crystal, symmetry, theory, wavenumber of the lowest-lying optical phonon at the Brillouin zone centre (negative if imaginary) [cm^-1]
NiFe2MnGe2, #156, MACE-MPA-0 (machine-learned potential), 93.37